{"compound": "Sc3Au2CuZn3", "space_group": "P31m", "system": "neutral Sc-on-Au antisite, 27-atom cell, from the pure elements", "method": "HSE06", "remark": "doubtful: it includes the strain energy of another functional's geometry", "formation energy [eV]": 3.04}
{"compound": "Si2Se", "system": "neutral selenium-on-silicon antisite (next to 2 Se and 2 Si) in a sheet, selenium-rich, 24 atoms/cell", "method": "PBEsol", "formation energy [eV]": 1.52}
{"compound": "Zn6S3Se2Te", "space_group": "No. 8", "system": "neutral tellurium-on-sulfur antisite (site 1 of 3), 36-atom cell, chemical potentials of the pure elements", "method": "PBEsol", "formation energy [eV]": 1.06}
{"compound": "intermetallic YAu2GaAl", "space_group": "No. 129", "system": "neutral yttrium vacancy, 30-atom cell, chemical potentials of the pure elements", "method": "HSE06", "remark": "doubtful: it includes the strain energy of another functional's geometry", "formation energy [eV]": 3.95}
{"compound": "BaCaZnSe3", "space_group": "Cmcm", "system": "neutral Ca vacancy, 36-atom cell, from the pure elements", "method": "PBEsol", "remark": "doubtful", "formation energy [eV]": 6.38}
{"compound": "K2PdF3Cl", "space_group": "No. 38", "system": "neutral chlorine-on-palladium antisite, 28-atom cell, chemical potentials of the pure elements", "method": "r2SCAN", "formation energy [eV]": 3.21}
{"compound": "In3Ga3Al2P8 (indium gallium aluminum phosphide)", "space_group": "No. 25", "system": "neutral aluminum vacancy (site 1 of 2), 64-atom cell, chemical potentials of the pure elements", "method": "HSE06", "remark": "doubtful: it includes the strain energy of another functional's geometry", "formation energy [eV]": 6.11}
{"compound": "intermetallic YbMgSn", "space_group": "No. 157", "system": "neutral ytterbium-on-magnesium antisite, 27-atom cell, chemical potentials of the pure elements", "method": "r2SCAN", "remark": "doubtful", "formation energy [eV]": 0.14}